Simulation summary

1. Sr3LaNb3O12 (R3, rhombohedral): HSE06 total magnetic moment per atom 0.0 μ_B/atom
2. PbTe3 (P4/mmm, tetragonal): HSE06+D3 density 7.81 g/cm3, energy relative to competing phases 76 meV per atom
3. InMo4O6 (P4/mbm): r2SCAN modulus of rigidity 72 GPa, Young's modulus 189 GPa
4. ZnSc11W12O48 (P1): r2SCAN+U ΔH_f -2.8 eV atom⁻¹